the (1 0 0) orthorhombic Ga2AlN2P surface in Imm2 (8.5 Å thick film) was studied in hybrid DFT (HSE06), where its ionization energy equals 6.04 eV.